DFT results

clean (0001) surface of ruthenium, C atom (bonded to H and 2 C, and to Ru of the surface) of intact adsorbed (benzene)(1,3-cyclohexadiene)ruthenium, θ = 0.99 nm⁻² by r2SCAN+rVV10 (remark: partly dissociated, with a bond stretched by over 18%; at best metastable, as a reacted form is lower) => bond length C-H 1.09 Å, shortest bond length C-C 1.46 Å, longest bond length C-C 1.50 Å, bond length C-Ru (to the surface) 2.15 Å, height above the adsorbate-free surface's top heavy atom 2.1 Å
a-SiO2 with OH coverage of 4.1 nm⁻², C atom (in C3H10N, which has no bond to the surface; bonded to 3 H and C) of reacted HNEtMe (turned into C3H10N (with H from the slab, with no bond to the surface)), θ = 0.69 nm⁻² by r2SCAN+rVV10 (remark: one small patch, and a learned potential made the glass; the surface is metastable, as it has a lower form; other products may be lower) => bond length C-H 1.09 Å, bond length C-C 1.52 Å, height above the adsorbate-free surface's top heavy atom -0.1 Å